[PBEsol] a single Rh adatom at an A step (with a square microfacet), with Bi in every second site of its edge, of Rh(111) (remark: the adatom is metastable, as it's lower once it enters or rearranges the surface; the added element's arrangement is assumed): distance to the nearest Rh atom (at the step's foot) = 2.52 Å, Bader charge (at the step's foot) = -0.09 e, magnitude of its Hirshfeld spin moment (at the step's foot) = 0.00 μB